Simulation summary

optB88-vdW on rev-vdW-DF2 geometries gives an ordered monolayer of the thiol C11H22S (R-SH → RS* + H*, R = undec-10-enyl, H* on a surface anion) on bare GaN(10-10) surface (coverage 3.04 molecules nm⁻², 1 per surface cell) (remark: not checked against measurements) a SAM formation energy per molecule vs the unfunctionalized surface and gas-phase precursor (negative if exothermic) of -3.97 eV.
optB88-vdW on rev-vdW-DF2 geometries predicts that an ordered monolayer of the amine C4H11N (R-NH2 → RNH2*, R = butyl) on bare RuAl(110) surface (coverage 3.19 molecules nm⁻², 2 per surface cell) (remark: not checked against measurements; r2SCAN+rVV10's magnetism here may be an artefact) has a SAM formation energy per molecule vs the unfunctionalized surface and gas-phase precursor (negative if exothermic) of -1.46 eV.